DFT results

With r2SCAN meta-GGA, we obtain for rhombohedral Na₃Ti₄O₈(011̄2) in R3̄m a surface energy γ of 0.8 J/m².
Calculations on the (10-10) surface of K2PbF6 in P-3m1 with r2SCAN meta-GGA (remark: perhaps lowered by a distortion) yield a surface energy γ of 0.2 J/m².
With HSE06 hybrid DFT, we obtain for tetragonal GeTe₂ in I4̄2d a calculated Eg (direct) of 1.59 eV.
With r2SCAN+rVV10, we obtain for NbF4 in I4/mmm (remark: without scattering by spins) a r2SCAN phonon thermal conductivity in the a direction at 300 K from Boltzmann transport theory of 5.64 W/(m K), a lattice thermal conductivity along the b axis at 300 K (BTE, r2SCAN) of 5.64 W/(m K), a κL along c at 300 K (r2SCAN-BTE) of 1.79 W/(m K), a κL (avg., isotopically pure, 300 K, r2SCAN-BTE) of 4.36 W/(m K) and a lattice thermal conductivity along the most conductive direction at 300 K (dispersion-corrected r2SCAN) of 5.6 W/(m K).